{"compound": "β-Si3N4", "space_group": "P63/m", "system": "B on Si's site next to Si on N's site, charge +1, spin 1/2, on the N site with 3 Si at a mean 1.73 Å, about C1 symmetry, nucleus: N with 1 B at 1.51 Å and 2 Si at 1.74 to 1.75 Å, 2.78 Å from the atom with the most spin", "method": "HSE06", "isotropic part of the nitrogen-14 hyperfine tensor [MHz]": 27.1, "¹⁴N anisotropic hyperfine constant b (A∥ = a + 2b) [MHz]": 6.34, "¹⁴N nuclear quadrupole coupling constant [MHz]": -1.89, "asymmetry parameter of the electric-field-gradient (EFG) tensor": 0.34, "spin-up minus spin-down electron count in the atom's Voronoi cell [electrons]": 0.123, "s-orbital spin population in the atom's PAW sphere [electrons]": 0.010}
{"compound": "substitutional tin on an nickel site in a-Ni60Nb40", "system": "mean over sites", "method": "PBEsol on r²SCAN geometries", "remark": "the same calculation in r2SCAN missed its lab check; a learned potential made the glass; only 1 site gave a value; sites were chosen for an easy hop of the host's atom", "Ea(vacancy hop) − Ea(Ni self-hop), from barrier difference minus vacancy binding [eV]": -0.37}
{"compound": "wurtzite gallium nitride", "system": "substitutional Sc on the Ga site adjacent to substitutional Ca on the Ga site, charge +1, spin 1, about Cs symmetry, nucleus: Ga with 4 N at 1.93 to 1.95 Å, 4.66 Å from the atom with the most spin, mean of 2 alike", "method": "HSE06", "spin-up minus spin-down electron count in the atom's Voronoi cell [electrons]": 0.004, "PAW-sphere p spin population of the atom [electrons]": 0.004, "Nd↑ − Nd↓ in the atom's PAW sphere [electrons]": 0.002}
{"compound": "rock salt magnesium oxide", "system": "substitutional Au on the Mg site, net spin 1 μB at charge 0 and 0 μB at charge -1", "method": "DD-r²SCAN", "ε(0/1-) − Ev [eV]": 4.52, "Ec − ε(0/1-) [eV]": 4.10}
{"compound": "SiH3CH3(a) → SiH2CH3(a) + H(a) on Si-terminated NbSi2(10-12) predosed to a coverage of 5.2 I atoms/nm²", "system": "1.53 nm² cell", "method": "harmonic transition-state theory on optB88-vdW//rev-vdW-DF2", "remark": "the same calculation in rev-vdW-DF2 missed its lab check on clean surfaces' barriers; the layer rearranges into a higher form than its reference, and a lower one may exist; the surface itself rearranges", "lg(k_rev/s⁻¹) at 300 °C, site-normalised, unit coverages": 9.4}
{"compound": "stibnite (antimony trisulfide)", "system": "substitutional Sr on the Sb site, on the 4c site with 6 S neighbours at a mean 2.84 Å, with the pure elements as reservoirs", "method": "rev-vdW-DF2 with HSE06 band edges", "remark": "not checked against measurements", "formation energy for EF in the middle of the band gap [eV]": -3.81, "most stable charge state with the Fermi level at midgap [e]": -1}
{"compound": "α-cristobalite SiO2(101) with 4.9 single silanols per nm²", "system": "band of the rock of CH3 bonded to C (mixed with the C-C stretch of CH3 bonded to C; symmetric N-C stretch of CH2 bonded to C and N; the 3rd highest in wavenumber of 7 such; one mode per cell) at the reacting site after the step O-H* + Hf(NEt2)4 → O-Hf(NEt2)3* + HNEt2, 1.6 nm² cell", "method": "rev-vdW-DF2", "remark": "not checked against measurements; the product may have lower forms", "infrared intensity per cell for polarization perpendicular to the surface [km/mol]": 0.4}
{"compound": "homogeneous gas reaction RhH(CO)4 + CF3 → Rh(CO)4 + CHF3 (abstraction route)", "method": "r²SCAN-D4//ωB97X-D3(BJ)", "remark": "the same calculation in ωB97M-V missed its lab check on transition metals' reaction enthalpies", "ΔH_rxn at 298 K [kJ/mol]": -141.9}
{"compound": "an As vacancy near the interface of HfO2 on GaAs(110)", "system": "7.1 Å into the GaAs from interface 1, the upper (110) face of GaAs against HfO2, at a site bonded to 4 Ga", "method": "HSE06", "remark": "one site in one model; this method missed its lab check", "A_iso(69Ga) of the atom with the highest spin population, q = +2 [MHz]": 167.1}
{"compound": "tantalum phosphide", "space_group": "I4_1md", "system": "free-standing 0.57 nm thick (001) film, 4 atomic layers, unlike faces with the top one Ta-terminated, with 9 O atoms/nm² adsorbed in an ordered layer on the top face, 300 K, current along the less conductive in-plane <100> axis", "method": "r2SCAN", "remark": "not checked against measurements", "conductance per unit width in the ballistic limit [G₀/nm]": 2.83, "G_ballistic/A [×10¹⁵ S/m²]": 0.384, "per-area ballistic conductance ratio (G/A)/(G/A)_bulk": 7.52, "conductivity ratio σ/σ_bulk assuming equal, constant relaxation times": 6.75}
{"compound": "decomposition of SiH2Cl* to SiHCl* and H* on the Sc/Si-terminated (010) surface of ScSi indexed with c < a < b", "method": "harmonic transition-state theory on rev-vdW-DF2", "remark": "this method missed its lab check on barriers; the barrier may be far too high, as the top wasn't joined to the reactant; no saddle, as the path falls straight to the products", "base-10 logarithm of the forward reaction rate constant in s⁻¹ at 200 °C": 8.2, "base-10 logarithm of the forward reaction rate constant in s⁻¹ at 300 °C": 8.9, "base-10 logarithm of the forward reaction rate constant in s⁻¹ at 400 °C": 9.4}
{"compound": "In on Hf's site near the interface of amorphous HfO2 on amorphous In3GaZn2O8", "system": "5.6 Å into the amorphous HfO2 from interface 2, at a site bonded to 6 O", "method": "r2SCAN", "remark": "one site in one model; a metastable level in HSE06; the same calculation in HSE06 missed its lab check", "Et − Ev (0/-1), a-In3GaZn2O8 [eV]": 0.36}
{"compound": "Br loss from adsorbed ScBr3 to give ScBr2* and Br* on the Al/Sc termination of Al3Sc(111) in the presence of preadsorbed Sc (10.3 atoms nm⁻²)", "system": "1.16 nm² cell", "method": "r²SCAN+rVV10//rev-vdW-DF2", "remark": "the same calculation in rev-vdW-DF2 missed its lab check on clean surfaces' barriers; may include the slab's own magnetism; an adsorbed state may be short-lived; it may split as it lands", "activation barrier relative to the adsorbed reactant [eV]": 0.28}
{"compound": "silicon carbide", "space_group": "F-43m", "system": "P on C's site at the Si core of the 30° Shockley partial, Burgers vector 1/6⟨112⟩, line along ⟨110⟩, glide plane (111), core structure: glide set, with its core atoms paired along the line, one defect per 12.3 Å of line", "method": "HSE06 on r²SCAN geometries", "remark": "not checked against measurements", "equilibrium charge state q at the dislocation core for EF = E_VBM + Eg/2 [e]": 1, "stable q (bulk site, EF − EV = Eg/2) [e]": 1}
{"compound": "reaction Al(CH3)2Cl* → Al(CH3)2* + Cl* on Al-terminated θ-CuAl2(001) precovered with 8.2 Cl per nm²", "system": "1.46 nm² cell", "method": "RPBE//rev-vdW-DF2", "remark": "the surface itself rearranges; the layer rearranges into a higher form than its reference, and a lower one may exist; only an estimate, as no saddle converged", "transition-state energy referenced to the vapor-phase reactant [eV]": 2.92}
{"compound": "the reaction SiH2I2* → SiHI2* + H* on Si-terminated CoSi2(111) precovered with 3.4 acac per nm²", "system": "1.49 nm² cell, acac: acetylacetonate", "method": "optB88-vdW//rev-vdW-DF2", "remark": "the same calculation in rev-vdW-DF2 missed its lab check on clean surfaces' barriers; the surface itself rearranges; the layer rearranges into a lower form than its reference; the layer has a lower arrangement that the search missed; counts from the reactant's rearranged layer; the top may be too high, as its layer is in a higher form than the reactant's", "activation barrier relative to the adsorbed reactant [eV]": 0.84}
{"compound": "monoclinic gallium oxide", "system": "Ga vacancy defect adjacent to substitutional N on the O site, on the Ga site with 4 O neighbours at a mean 1.84 Å and the O site with 3 Ga neighbours at a mean 1.87 Å, net spin 1 μB at charge -1 and 0 μB at charge -2, in a metastable form at charge -2", "method": "HSE06", "remark": "one charge is never the lowest (negative U); such barriers missed their lab check, and real ones can be far lower", "classical electron capture barrier at charge -1 from the configuration coordinate diagram [eV]": 0.31, "Marcus-theory energy barrier to electron capture, initial charge -1 [eV]": 0.27}
{"compound": "AlGaS2Se monolayer (α-In2Se3 type, S-Al-Se-Ga-S bottom to top)", "system": "the polar form is the one with its fourfold metal below, in a form with sixfold metals and the middle anion off-centre, on its own relaxed lattice", "method": "LDA", "remark": "not checked against measurements", "total energy referenced to the polar state [meV per 5-atom cell]": -229.90}
{"compound": "the reaction 2 Ni(CO)4(g) + 3/2 [Al(CH3)3]2(g) → Ni2Al3(s) + 9/2 C2H6(g) + 8 CO(g)", "method": "RPBE//rev-vdW-DF2", "remark": "this method missed its lab check, putting depositions too far uphill", "ΔEel for the reaction [eV]": 0.40, "reaction free energy ΔG(T = 200 °C, pi = 1 bar for each gas) [eV]": -4.93, "reaction free energy ΔG(T = 300 °C, pi = 1 bar for each gas) [eV]": -6.01, "reaction free energy ΔG(T = 400 °C, pi = 1 bar for each gas) [eV]": -7.05}
{"compound": "trimolybdenum silicide", "space_group": "Pm-3n", "system": "free-standing 0.18 nm thick (100) film, 1 atomic layer, both faces Mo/Si-terminated", "method": "r2SCAN", "remark": "partly reconstructed from the ideal cut; magnetic here, unlike the bulk, perhaps spuriously; functionals differ widely on its moments", "broadened density of states at the Fermi level (EF in the band gap) [states/(eV atom)]": 0.0296}
{"compound": "amorphous ternary oxide containing indium and zinc in a mole ratio of 1 to 5", "system": "O atom (bonded to 3 Zn; 3.19 Å from the defect) at an O vacancy with one H 2.2 Å away (charge -1; as H on metal; the missing O was bonded to 4 Zn; the metals nearest to the vacant site are Zn at 1.6 Å, Zn at 1.6 Å, Zn at 1.9 Å, Zn at 2.3 Å and Zn at 3.4 Å)", "method": "r2SCAN", "remark": "not checked against measurements; a learned potential made the glass; it may ionize in a larger cell; metals trap two of the electrons, and in HSE06 such forms are almost never as stable as charge +1; without the cell's charged background, about 0.2 eV higher per unit of positive charge; with the core hole its sign may differ", "O 1s binding energy shift in the initial-state approximation, relative to the O mean in the pristine film [eV]": -0.40, "initial-state ΔBE(O 1s) vs. the same atom without the defect [eV]": 0.09}
{"compound": "amorphous 1:4:1 indium-gallium-zinc oxide", "system": "O atom (bonded to 3 Ga; 2.85 Å from the defect) (the lower in coupling of 2 such) at an O vacancy holding one H (charge +1; as H on metal; the missing O was bonded to 3 Ga; nearest metals Ga at 1.7 Å, Ga at 1.9 Å, Ga at 2.4 Å, Ga at 3.6 Å and Ga at 3.8 Å)", "method": "LAK on r²SCAN geometries", "remark": "such values missed their lab check; a learned potential made the glass", "¹⁷O quadrupole coupling C_Q (eQV_zz/h) [MHz]": 3.38}
{"compound": "the gas-phase protolysis RhClF5 + HCl → RhCl2F4 + HF", "method": "CCSD(T)//ωB97X-D3(BJ)", "remark": "the same calculation in ωB97M-V missed its lab check on transition metals' reaction enthalpies; a species has a lower, rearranged form", "ΔH_rxn at 298 K [kJ/mol]": -96.4}
{"compound": "ordered Sc0.125Al0.875N", "space_group": "Cm", "system": "substitutional Au on the Al site, an ordered alloy, on the 2a site with 4 N neighbours at a mean 1.91 Å", "method": "HSE06", "remark": "spin-orbit coupling matters here, and is left out; less sure for a partly filled d or f shell; a charge may not be stable; the carriers may be the host's own; the host's gap may be too narrow", "ε(4+/1+) − Ev [eV]": 0.23, "Ec − ε(4+/1+) [eV]": 5.12}
{"compound": "monoclinic (P21/c) Hf0.5Zr0.5O2 with Sr on 6.25% of the cation sites and Ta on 12.5% of the cation sites", "system": "stress-free, one quasi-random Hf13Zr13Ta4Sr2O64 cell", "method": "PBEsol", "remark": "not checked against measurements", "relative energy (polar Pca2_1 phase = 0) [meV per formula unit]": -64.2}
{"compound": "hafnium silicate", "space_group": "I4_1/amd", "system": "S interstitial, in the lowest form on its migration path", "method": "r2SCAN", "remark": "not checked against measurements", "lowest of the three principal elastic dipole components, charge +2, Fermi level pinned to the VBM (positive = lattice dilation) [eV]": 3.9, "middle eigenvalue of the elastic dipole tensor, charge state +2, EF at the valence band maximum (positive for lattice expansion) [eV]": 18.5, "highest elastic dipole principal value for the defect with charge +2, Fermi level at the top of the valence band (expansion positive) [eV]": 31.5}
{"compound": "Al(CH3)2 adsorbed on Al-terminated RuAl(100) precovered with 1.9 dmbd per nm²", "system": "1.61 nm² cell, dmbd: 2,3-dimethylbutadiene", "method": "rev-vdW-DF2", "remark": "this method missed its lab check on clean surfaces; the program warned about an electronic state; the clean surface's cell may differ in width", "adsorption energy difference from the bare surface (positive if weaker) [eV]": -0.19}
{"compound": "Σ3 (112)[1-10] symmetric tilt CSL boundary in CsCl-type IrAl with Ir substituted by Mg", "system": "most stable site, one solute atom per 0.88 nm²", "method": "r2SCAN", "smallest Mg-Ir spacing around the Mg solute [Å]": 2.56, "smallest Mg-Al spacing around the Mg solute [Å]": 2.65, "Bader charge of the Mg solute [e]": 1.60, "Voronoi atomic volume of segregated Mg [Å^3]": 14.7}
{"compound": "zinc blende gallium arsenide", "space_group": "F-43m", "system": "As vacancy defect adjacent to substitutional Si on the As site, net spin 0 μB at charge 0 and 1 μB at charge -1", "method": "HISS", "remark": "one charge is never the lowest (negative U); such values missed their lab check", "vertical optical ionization energy, electron to the conduction band, initial charge state -1 [eV]": 0.80, "vertical emission energy for radiative capture of a hole by the defect in charge state -1 [eV]": 0.92}
{"compound": "bulk solid GaF3", "space_group": "R-3c", "system": "etch reaction GaF3(s) + Hacnac(g) → GaF2(acnac)(g) + HF(g) (acnac = 4-iminopent-2-en-2-olate)", "method": "r²SCAN+rVV10", "ΔE_rxn per atom removed (overall reaction) [eV]": 1.77}
{"compound": "polar orthorhombic (Pca21) Hf0.75Zr0.25O2 with Ga on 12.5% of the cation sites and compensating vacancies on 3.12% of the O sites", "system": "stress-free, one quasi-random Hf21Zr7Ga4O62 cell, uniform polarization reversal with the polar and spacer layers swapping roles", "method": "HSE06 on r²SCAN+rVV10 geometries", "theoretical band gap (at the transition state) [eV]": 4.7}
{"compound": "gaseous SiCl3I", "system": "name: trichloroiodosilane", "method": "binary-encounter-Bethe (BEB) theory on Hartree-Fock orbitals with an ωB97M-V threshold", "remark": "this method missed its lab check", "σ_max (total electron-impact ionization) [Å²]": 16.3}